Computed values

NaAg₂AsO₄ [I4̄2m], substitutional Si impurity at the As site (Si_As), 1 in 4 by r²SCAN -> lattice parameter a 4.882 Å, c-axis lattice parameter 9.883 Å, average nearest-neighbor distance at the 4-coordinate dopant site 1.633 Å, atomic volume change ΔΩ/Ω0 -2.102 %